{"compound": "tetragonal Pd5TeV", "space_group": "P4/mmm, #123", "system": "ε = +1.5% along [001], all other strain components zero", "method": "r2SCAN", "average DOS within approximately ±0.4 eV of the Fermi level [states/eV per atom]": 0.728, "maximum site-projected spin moment [Bohr magnetons]": 1.893}
{"compound": "Fe3Co2PtNi6", "space_group": "Pm", "method": "PBEsol", "average DOS within approximately ±0.4 eV of the Fermi level [states/eV per atom]": 1.082, "spin polarization near EF [%]": -44.80, "maximum site-projected spin moment [Bohr magnetons]": 2.716}